First-principles data

According to PET-OMat-S (machine-learned potential), Zr2IrNi3Si4 (P-4m2) has a Voigt–Reuss–Hill shear modulus of 72.71 GPa, an aggregate Young's modulus Y (VRH) of 191.7 GPa, a single-crystal elastic constant C11 of 251.9 GPa, a single-crystal elastic constant C12 of 117.2 GPa, a single-crystal elastic constant C13 of 150.8 GPa and a single-crystal elastic constant C33 of 241.6 GPa.

According to MACE-MPA-0 (machine-learned potential), Mn3CoRuGe3 (P6_322) has a Voigt–Reuss–Hill shear modulus of 65.47 GPa, an aggregate Young's modulus Y (VRH) of 169.9 GPa, a single-crystal elastic constant C11 of 249.0 GPa, a single-crystal elastic constant C12 of 105.4 GPa, a single-crystal elastic constant C13 of 71.75 GPa and a single-crystal elastic constant C33 of 266.3 GPa.

According to EAM (force field), CoNi3 (P4/nmm) has a Voigt–Reuss–Hill shear modulus of 79.73 GPa, an aggregate Young's modulus Y (VRH) of 208.4 GPa, a single-crystal elastic constant C11 of 313.7 GPa, a single-crystal elastic constant C12 of 75.83 GPa, a single-crystal elastic constant C13 of 150.0 GPa and a single-crystal elastic constant C33 of 237.2 GPa.

At the MEAM (force field) level, Pt8Al (I4/mmm) shows a Voigt–Reuss–Hill shear modulus of 70.02 GPa, an aggregate Young's modulus Y (VRH) of 194.1 GPa, a single-crystal elastic constant C11 of 384.2 GPa, a single-crystal elastic constant C12 of 218.4 GPa, a single-crystal elastic constant C13 of 247.2 GPa and a single-crystal elastic constant C33 of 354.1 GPa.

According to EAM (force field), Ta3Co4Al (P4/mmm) has a Voigt–Reuss–Hill shear modulus of 36.67 GPa, an aggregate Young's modulus Y (VRH) of 102.4 GPa, a single-crystal elastic constant C11 of 161.1 GPa, a single-crystal elastic constant C12 of 156.2 GPa, a single-crystal elastic constant C13 of 179.2 GPa and a single-crystal elastic constant C33 of 253.6 GPa.

At the PET-OMat-S (machine-learned potential) level, Mg3Cu2Cd2P4 (P-3m1) shows a Voigt–Reuss–Hill shear modulus of 21.08 GPa, an aggregate Young's modulus Y (VRH) of 57.61 GPa, a single-crystal elastic constant C11 of 121.4 GPa, a single-crystal elastic constant C12 of 82.69 GPa, a single-crystal elastic constant C13 of 43.07 GPa and a single-crystal elastic constant C33 of 89.36 GPa.

According to DFT-PBEsol, HgZn3Se3Te (P3m1) has a Voigt–Reuss–Hill shear modulus of 20.55 GPa, an aggregate Young's modulus Y (VRH) of 54.84 GPa, a single-crystal elastic constant C11 of 80.69 GPa, a single-crystal elastic constant C12 of 41.58 GPa, a single-crystal elastic constant C13 of 36.15 GPa and a single-crystal elastic constant C33 of 110.0 GPa.

At the rVV10 level, C2N2Se3 (Pnma) (in the unit cell of C2N2S3) shows a Voigt–Reuss–Hill shear modulus of 10.61 GPa, an aggregate Young's modulus Y (VRH) of 28.53 GPa and a VRH Poisson's ratio of 0.344.

According to SevenNet-l3i5 (machine-learned potential), Cu2STe (R3m) has a Voigt–Reuss–Hill shear modulus of 11.66 GPa, an aggregate Young's modulus Y (VRH) of 33.10 GPa, a single-crystal elastic constant C11 of 81.24 GPa, a single-crystal elastic constant C12 of 63.30 GPa, a single-crystal elastic constant C13 of 55.99 GPa and a single-crystal elastic constant C33 of 100.0 GPa.

At the PET-OMat-S (machine-learned potential) level, Pb3Cd2Te5 (R-3m) shows a Voigt–Reuss–Hill shear modulus of 15.39 GPa, an aggregate Young's modulus Y (VRH) of 40.77 GPa, a single-crystal elastic constant C11 of 56.07 GPa, a single-crystal elastic constant C12 of 28.25 GPa, a single-crystal elastic constant C13 of 30.73 GPa and a single-crystal elastic constant C33 of 57.68 GPa.

According to MACE-MPA-0 (machine-learned potential), Sn3Si3C8 (R3m) has a Voigt–Reuss–Hill shear modulus of 66.97 GPa, an aggregate Young's modulus Y (VRH) of 177.8 GPa, a single-crystal elastic constant C11 of 240.4 GPa, a single-crystal elastic constant C12 of 137.8 GPa, a single-crystal elastic constant C13 of 104.3 GPa and a single-crystal elastic constant C33 of 390.9 GPa.

According to MACE-MPA-0 (machine-learned potential), In2MnZnF6 (Fm-3m) has a Voigt–Reuss–Hill shear modulus of 27.56 GPa, an aggregate Young's modulus Y (VRH) of 72.76 GPa, a single-crystal elastic constant C11 of 105.3 GPa, a single-crystal elastic constant C12 of 48.36 GPa, a single-crystal elastic constant C44 of 26.97 GPa and a VRH Poisson's ratio of 0.320.

At the rVV10 level, PdSnSe4 (C2/m) (P-1 starting geometry) shows a Voigt–Reuss–Hill shear modulus of 18.04 GPa, an aggregate Young's modulus Y (VRH) of 47.80 GPa, an E − E(C2/m) of 0.00 meV per atom and a VRH Poisson's ratio of 0.325.

According to DFT-PBEsol, CdIn2O4 (P-42m) has a Voigt–Reuss–Hill shear modulus of 18.44 GPa, an aggregate Young's modulus Y (VRH) of 50.68 GPa, a single-crystal elastic constant C11 of 79.33 GPa, a single-crystal elastic constant C12 of 70.85 GPa and a single-crystal elastic constant C13 of 57.08 GPa.

According to PET-OMat-S (machine-learned potential), Gd2Ni8PbGe (Immm) has a Voigt–Reuss–Hill shear modulus of 51.53 GPa, an aggregate Young's modulus Y (VRH) of 135.9 GPa, a VRH Poisson's ratio of 0.319, a longitudinal wave velocity of the polycrystalline aggregate of 4.465 km/s, a transverse wave speed cT in a polycrystalline solid of 2.302 km/s and a Debye temperature from elastic wave velocities of 310.2 K.

At the Stillinger-Weber (force field) level, Zn2Hg3Te5 (I-4m2) shows a Voigt–Reuss–Hill shear modulus of 16.18 GPa, an aggregate Young's modulus Y (VRH) of 43.46 GPa, a single-crystal elastic constant C11 of 73.96 GPa, a single-crystal elastic constant C12 of 30.03 GPa, a single-crystal elastic constant C13 of 36.69 GPa and a single-crystal elastic constant C33 of 61.96 GPa.